Relaxed structures from a DFT study of La on In's site in InAl7N8 (Cm)

They can include metastable forms and reference structures, such as a clean host or a free molecule. Learned potentials proposed many of the starting structures, and made any amorphous part.

A periodic cell (Al28In3LaN32, charge +2), relaxed in HSE06 with forces of up to 0.14 eV/Å left:
64
Lattice="-5.0701 6.3149 5.4776 5.0701 6.3149 -5.4776 -5.1002 6.3149 -5.4806" pbc="T T T"
Al -0.045 11.019 -8.177
N -0.753 9.462 -7.42
Al -2.63 9.473 -7.284
Al -2.519 12.63 -7.295
N -0.598 12.63 -7.305
Al -2.63 15.787 -7.284
N 1.993 6.315 -5.458
In 0.009 9.456 -5.505
N 2.101 9.476 -5.456
In -5.084 12.63 -5.478
N -2.982 12.63 -5.466
Al -0.04 12.63 -5.464
N -2.755 6.315 -5.433
Al -0.005 6.315 -5.424
Al -5.133 9.508 -5.414
N -3.183 9.461 -5.436
Al -5.133 15.751 -5.414
N -3.183 15.798 -5.436
N -0.639 7.786 -4.454
Al 2.531 7.925 -4.485
Al -2.501 7.979 -4.451
N -5.775 10.965 -4.46
Al -2.564 11.055 -4.532
N -0.682 11.149 -4.501
Al -2.564 14.205 -4.532
N -5.775 14.294 -4.46
N -5.761 8.039 -4.44
N -5.761 17.221 -4.44
Al 0.001 10.976 -2.81
N -3.192 4.711 -2.697
N 1.893 4.748 -2.691
Al -0.012 4.767 -2.691
Al -5.115 7.925 -2.699
N -3.192 7.919 -2.697
Al -0.012 7.863 -2.691
N 1.893 7.882 -2.691
Al -5.109 11.007 -2.735
N -3.21 11.008 -2.726
Al -5.109 14.253 -2.735
N -3.21 14.252 -2.726
N -0.837 12.63 -2.258
N -0.728 6.315 -1.941
N -5.823 9.482 -1.943
Al -7.488 12.63 -1.904
Al -2.762 12.63 -1.882
N -0.582 3.143 -1.801
Al -2.509 3.153 -1.805
Al -2.614 6.315 -1.813
Al -2.509 9.477 -1.805
N -0.582 9.487 -1.8
N -5.607 12.63 -1.807
N -3.168 6.315 0.032
In -5.061 9.488 -0.028
N -2.969 9.468 0.022
Al -2.543 4.746 0.947
Al -2.543 7.884 0.947
N -5.752 7.796 0.976
Al -7.571 10.966 1.027
Al -2.539 11.02 0.993
N -5.709 11.159 1.023
Al -5.069 7.969 2.667
N -3.18 4.774 2.791
N -3.18 7.856 2.791
La -5.047 6.315 5.31

A periodic cell (Al28In3LaN32, charge +2), relaxed in DD-RSH-CAM:
64
Lattice="-5.0701 6.3149 5.4776 5.0701 6.3149 -5.4776 -5.1002 6.3149 -5.4806" pbc="T T T"
Al -0.046 11.02 -8.176
N -0.75 9.464 -7.422
Al -2.626 9.476 -7.287
Al -2.519 12.63 -7.296
N -0.6 12.63 -7.3
Al -2.626 15.783 -7.287
N 1.999 6.315 -5.458
In 0.006 9.462 -5.504
N 2.101 9.477 -5.456
In -5.092 12.63 -5.481
N -2.988 12.63 -5.468
Al -0.042 12.63 -5.458
N -2.746 6.315 -5.436
Al 0.005 6.315 -5.417
Al -5.135 9.509 -5.415
N -3.18 9.463 -5.438
Al -5.135 15.75 -5.415
N -3.18 15.797 -5.438
N -0.642 7.783 -4.456
Al 2.534 7.926 -4.486
N -5.772 10.963 -4.459
Al -2.564 11.059 -4.531
N -0.684 11.151 -4.497
Al -2.564 14.2 -4.531
N -5.772 14.296 -4.459
N -5.76 8.038 -4.44
Al -2.496 7.985 -4.447
N -5.76 17.221 -4.44
Al 0.001 10.97 -2.812
N -3.191 4.712 -2.696
N 1.89 4.749 -2.694
Al -0.013 4.768 -2.697
Al -5.117 7.924 -2.698
N -3.191 7.918 -2.696
Al -0.013 7.862 -2.697
N 1.89 7.881 -2.694
Al -5.113 11.008 -2.734
N -3.213 11.013 -2.726
N -3.213 14.246 -2.726
Al -5.113 14.251 -2.734
N -0.834 12.63 -2.252
N -0.728 6.315 -1.947
N -5.82 9.481 -1.945
Al -7.494 12.63 -1.914
Al -2.764 12.63 -1.877
Al -2.511 3.15 -1.805
N -0.585 3.146 -1.803
Al -2.614 6.315 -1.811
Al -2.511 9.48 -1.805
N -0.585 9.484 -1.803
N -5.614 12.63 -1.8
N -3.169 6.315 0.035
In -5.064 9.483 -0.026
N -2.969 9.468 0.021
Al -2.538 4.744 0.944
Al -2.538 7.886 0.944
N -5.754 7.794 0.981
Al -7.566 10.959 1.031
Al -2.536 11.018 0.992
N -5.712 11.162 1.022
Al -5.069 7.975 2.665
N -3.181 4.768 2.788
N -3.181 7.862 2.788
La -5.04 6.315 5.323
